Computed values

PuSi (Pnma), (001) surface, 5.6 Å film
functional: r2SCAN
remark: doubtful: it includes the strain energy of another functional's geometry
surface energy: 1.33 J/m²

Mg3V2O8 (magnesium orthovanadate) (R-3m), P_O (3-fold site), 1 in 32
functional: LDA
net spin moment of the cell: 1 μB
largest spin moment on one atom: 0.588 μB

cotunnite PbCl2 (Pnma), (001) surface, 10.0 Å film
functional: HSE06
surface energy: 0.25 J/m²

Nb8TaTi2 (C2/m), (110)-oriented surface, 8.6 Å film
functional: HSE06
calculated band gap: 0.00 eV

Sn2FeNb6 (P31m), Ga_Sn, 1 in 6
functional: r2SCAN
density of states within about 0.4 eV of the Fermi level: 0.695 states/eV per atom

NbW3S7Se (Cm)
functional: vdW-DF-C09
density of states within about 0.4 eV of the Fermi level: 0.285 states/eV per atom

Pt4HfSr2Ge3 (C222), Co_Pt (site 1 of 3), 1 in 12
functional: r2SCAN
lattice constant a: 6.066 Å
lattice constant b: 6.007 Å
lattice constant c: 10.99 Å
mean distance from the doped site to its 4 nearest neighbours: 2.418 Å
change in volume per atom: -1.305 %

WNb (Cmmm), (010)-oriented surface, 6.8 Å film
functional: LDA+SOC
density of states within about 0.2 eV of the Fermi level: 0.998 states/eV per atom